First-principles data

Compound & Case & Method & Remark & Barrier to migrate 10 Å from its lowest site [eV] \\
\hline
an extra Mg atom in amorphous CaMgSi2O6 & charge +2, mean over cells & r2SCAN+rVV10 on r2SCAN geometries & not checked against measurements; a learned potential made the glass; a lower path may be missing & 2.29 \\
iridium interstitial in amorphous La$_{2}$Si$_{2}$O$_{7}$ & total charge 0, sample mean over the set of cells & PBEsol on r2SCAN geometries & not checked against measurements; a learned potential made the glass & 2.40 \\
cobalt interstitial in amorphous GeS$_{2}$ & total charge 0, sample mean over the set of cells & PBEsol on r2SCAN geometries & not checked against measurements; a learned potential made the glass; charge or spin leaves the guest in some cells; an electronic state is unsure; the guest binds to a flaw of the glass in some cells & 1.90 \\
interstitial Pt in OSG (SiCOH) (a quarter of bridging linkages CH$_{2}$) & total charge 0, sample mean over the set of cells & r2SCAN & not checked against measurements; the glass is a bond-switching model; a lower path may be missing & 2.19 \\
interstitial W in OSG (SiCOH) (a quarter of bridging linkages CH$_{2}$) & total charge 0, sample mean over the set of cells & HSE06 on r2SCAN geometries & not checked against measurements; the glass is a bond-switching model; an electronic state is unsure; a saddle is unconfirmed; a lower path may be missing & 3.68 \\
an extra Co atom in amorphous silicon oxycarbide with 9% C and no H & charge +1, mean over cells & PBEsol on r2SCAN geometries & not checked against measurements; the glass is a bond-switching model & 1.14 \\
gallium interstitial in amorphous La$_{2}$Si$_{2}$O$_{7}$ & total charge +3, sample mean over the set of cells & HSE06 on r2SCAN geometries & not checked against measurements; a learned potential made the glass; a lower path may be missing & 3.33 \\
indium interstitial in amorphous CaMgSi$_{2}$O$_{6}$ & total charge +1, sample mean over the set of cells & DD-PBE0 on r2SCAN geometries & not checked against measurements; a learned potential made the glass; a lower path may be missing & 2.27 \\
zinc interstitial in amorphous Na$_{2}$Si$_{2}$O$_{5}$ & total charge +2, sample mean over the set of cells & HSE06 on r2SCAN geometries & not checked against measurements; a learned potential made the glass; a lower path may be missing & 1.81 \\
silver interstitial in amorphous La$_{2}$Si$_{2}$O$_{7}$ & total charge 0, sample mean over the set of cells & r2SCAN+rVV10 on r2SCAN geometries & not checked against measurements; a learned potential made the glass & 1.81 \\
an extra Ir atom in amorphous Na2Si2O5 & charge 0, mean over cells & PBEsol on r2SCAN geometries & not checked against measurements; a learned potential made the glass & 2.61 \\
an extra Rh atom in amorphous Zr2Al2O7 & charge +1, mean over cells & r2SCAN & not checked against measurements; a learned potential made the glass; an electronic state is unsure; a lower path may be missing & 2.74 \\
single Rh interstitial in densified amorphous SiO$_{2}$ & total charge 0, sample mean over the set of cells & DD-PBE0 on r2SCAN geometries & not checked against measurements; the glass is a bond-switching model & 0.99 \\
cobalt interstitial in amorphous Na$_{2}$Si$_{2}$O$_{5}$ & total charge +2, sample mean over the set of cells & HSE06 on r2SCAN geometries & not checked against measurements; a learned potential made the glass; a lower path may be missing & 2.11 \\
an extra Co atom in amorphous SnO2 & charge +3, mean over cells & DD-PBE0 on r2SCAN geometries & not checked against measurements; a learned potential made the glass; a lower path may be missing & 2.88 \\
single interstitial Sn atom in a-SiBCN:H with 8% H & total charge 0, sample mean over the set of cells & DD-PBE0 on r2SCAN geometries & not checked against measurements; the glass is a bond-switching model; the guest binds to a flaw of the glass in some cells; the glass settles at the lowest site, which raises the barrier; a lower path may be missing & 1.87 \\